Computed values

Q: What does BEEF-vdW on rescaled rev-vdW-DF2 geometries give for substitutional Sc at the Al site 4.4 Å below the Al/Ir-terminated IrAl(110) surface (remark: the same calculation in rev-vdW-DF2 missed its lab check on pure metals)?
A: The Sc_Al defect formation energy with chemical potentials from solid Sc and solid Al is -0.04 eV.

Task: estimate the DFT (r2SCAN) result for Ga_Ti substitutional defect in amorphous Ti₄₂Si₈N₅₀ (mean over sites) (remark: not checked against measurements; a learned potential made the glass).
Answer: substitutional energy with respect to bulk gallium and bulk titanium 2.82 eV

Q: What does PBEsol on r²SCAN geometries give for Pt_Cu substitutional defect in amorphous Cu₅₀Zr₅₀ (mean over sites) (remark: not checked against measurements; a learned potential made the glass)?
A: The substitutional energy with respect to bulk platinum and bulk copper is -1.71 eV.

Q: What does r²SCAN+rVV10 on rescaled rev-vdW-DF2 geometries give for the tetragonal MoSi₂(110) surface (Mo/Si-terminated) containing one Ni-on-Si point defect at a depth of 2.3 Å (remark: the same calculation in rev-vdW-DF2 missed its lab check on pure metals)?
A: The substitutional formation energy referenced to ferromagnetic solid Ni and to solid Si is 1.73 eV and the ΔE_seg (this site minus the equivalent site at 4.5 Å depth) is -0.25 eV.

Q: What does r²SCAN+rVV10 on rescaled rev-vdW-DF2 geometries give for Ag substituting for one Ni atom at a depth of 1.4 Å in Al-terminated NiAl(100) (remark: the same calculation in rev-vdW-DF2 missed its lab check on pure metals; the clean slab may be magnetic; metastable, as a structure with a displaced host atom lies lower)?
A: The substitution energy of Ag for Ni relative to solid Ag and ferromagnetic bulk Ni is 1.79 eV.

Q: What does r²SCAN+rVV10 on rescaled rev-vdW-DF2 geometries give for Mo in place of one N atom in the top plane of the N-terminated ε-TaN(10-11) surface (Mo relaxes off the site) (remark: the same calculation in rev-vdW-DF2 missed its lab check on pure metals)?
A: The substitution energy of Mo for N, Mo from solid Mo, N returned to gaseous NH₃ minus 3/2 H₂ is 4.01 eV.

Task: estimate the RPBE on rescaled rev-vdW-DF2 geometries result for substitutional Rh at the Si site 4.4 Å below the Co/Si-terminated CoSi(100) surface (remark: the same calculation in rev-vdW-DF2 missed its lab check on pure metals; the clean slab may be magnetic).
Answer: Rh_Si defect formation energy with chemical potentials from solid Rh and solid Si 2.10 eV

Q: What does PBEsol on r²SCAN geometries give for Sb_Ni substitutional defect in amorphous Ni₅₀Ta₅₀ (mean over sites) (remark: not checked against measurements; a learned potential made the glass; only 2 sites gave a value)?
A: The substitutional energy with respect to bulk antimony and bulk nickel is 0.95 eV.

Q: What does RPBE on r²SCAN geometries give for Pd_Zr substitutional defect in amorphous Ni₅₀Zr₅₀ (mean over sites) (remark: not checked against measurements; a learned potential made the glass; only 2 sites gave a value)?
A: The substitutional energy with respect to bulk palladium and bulk zirconium is -0.54 eV.

Task: estimate the DFT (r2SCAN) result for Zn_Mo substitutional defect in amorphous Mo₂C (mean over sites) (remark: not checked against measurements; a learned potential made the glass).
Answer: substitutional energy with respect to bulk zinc and bulk molybdenum 0.68 eV

Task: estimate the DFT (r2SCAN) result for Na on Ru's site in amorphous Ru72B28 (mean over sites) (remark: not checked against measurements; a learned potential made the glass).
Answer: substitutional energy with respect to bulk sodium and bulk ruthenium 1.91 eV

Q: What does r²SCAN+rVV10 on rescaled rev-vdW-DF2 geometries give for Pd substituting for one Mo atom at a depth of 3.0 Å in Mo(100) (remark: the same calculation in rev-vdW-DF2 missed its lab check on pure metals)?
A: The Pd_Mo defect formation energy with chemical potentials from solid Pd and solid Mo is 1.07 eV and the ΔE_seg (this site minus the equivalent site at 4.6 Å depth) is 0.18 eV.

Q: What does DFT (r2SCAN) give for Zn_Ni substitutional defect in amorphous Ni₅₅W₄₅ (mean over sites) (remark: not checked against measurements; a learned potential made the glass)?
A: The substitutional energy with respect to bulk zinc and bulk nickel is 0.24 eV.

Task: estimate the rev-vdW-DF2 result for Nb in place of one Ti atom 4.2 Å below the TiN(100) surface (remark: this method missed its lab check on pure metals; run without spin, though it may be magnetic).
Answer: Nb_Ti defect formation energy with chemical potentials from solid Nb and solid Ti 1.52 eV

Task: estimate the BEEF-vdW on rescaled rev-vdW-DF2 geometries result for Sb in place of one Ru atom 0.3 Å below the Ru(10-11) surface (remark: the same calculation in rev-vdW-DF2 missed its lab check on pure metals).
Answer: substitution energy of Sb for Ru (Sb referenced to gas-phase SbH₃ minus 3/2 H₂, Ru to solid Ru) -2.82 eV and ΔE_seg (this site minus the equivalent site at 4.4 Å depth) -2.25 eV

Q: What does PBEsol on r²SCAN geometries give for Re_Ni substitutional defect in amorphous Ni₅₀Ta₅₀ (mean over sites) (remark: not checked against measurements; a learned potential made the glass; only 2 sites gave a value)?
A: The substitutional energy with respect to bulk rhenium and bulk nickel is 0.70 eV.

Task: estimate the RPBE on r²SCAN geometries result for Sb_W substitutional defect in amorphous Ru₄₆W₂₈N₂₆ (mean over sites) (remark: not checked against measurements; a learned potential made the glass; only 2 sites gave a value).
Answer: substitutional energy with respect to bulk antimony and bulk tungsten 2.19 eV

Task: estimate the RPBE on r²SCAN geometries result for In on Ta's site in amorphous Ru37Ta37N26 (mean over sites) (remark: not checked against measurements; a learned potential made the glass; only 2 sites gave a value).
Answer: substitutional energy with respect to bulk indium and bulk tantalum 2.73 eV

Q: What does BEEF-vdW on rescaled rev-vdW-DF2 geometries give for iridium replacing one host atom in the outermost plane of the rhodium (110) surface (remark: the same calculation in rev-vdW-DF2 missed its lab check on pure metals)?
A: The Ir_Rh defect formation energy with chemical potentials from solid Ir and solid Rh is 0.29 eV and the ΔE_seg (this site minus the equivalent site at 5.2 Å depth) is 0.33 eV.

Task: estimate the DFT (r2SCAN) result for Pt_Nb substitutional defect in amorphous Ni₆₀Nb₄₀ (mean over sites) (remark: not checked against measurements; a learned potential made the glass; only 2 sites gave a value).
Answer: substitutional energy with respect to bulk platinum and bulk niobium -0.81 eV

Q: What does r²SCAN+rVV10 on rescaled rev-vdW-DF2 geometries give for substitutional Sc on one Si site 5.3 Å below the Si-terminated ZrSi₂(021) surface (axes c < a < b) (remark: the same calculation in rev-vdW-DF2 missed its lab check on pure metals)?
A: The Sc_Si defect formation energy with chemical potentials from solid Sc and solid Si is 1.57 eV.

Task: estimate the DFT (r2SCAN) result for Ti_W substitutional defect in amorphous W₆₄B₂₀N₁₆ (mean over sites) (remark: not checked against measurements; a learned potential made the glass).
Answer: substitutional energy with respect to bulk titanium and bulk tungsten -1.27 eV

Task: estimate the r²SCAN+rVV10 on rescaled rev-vdW-DF2 geometries result for Nb in place of one Si atom in the top plane of the Si-terminated MnP-type RhSi(011) surface (axes b < a < c) (remark: the same calculation in rev-vdW-DF2 missed its lab check on pure metals).
Answer: Nb_Si defect formation energy with chemical potentials from solid Nb and solid Si 1.99 eV

Q: What does rev-vdW-DF2 give for substitutional H on one Al site 4.0 Å below the Al-terminated Al₃Ti(110) surface (H sits at the side of the vacancy, whose formation is included) (remark: this method missed its lab check on pure metals)?
A: The substitution energy of H for Al, H from gaseous ½ H₂, Al returned to solid Al is 1.96 eV.